Calculated properties

## MgCdZn$_2$Se$_4$ (space group Cm, No. 8), (010) surface, film thickness 6.2 Å
LDA results
remark: doubtful: it includes the strain energy of another functional's geometry
surface energy: 0.5 J/m²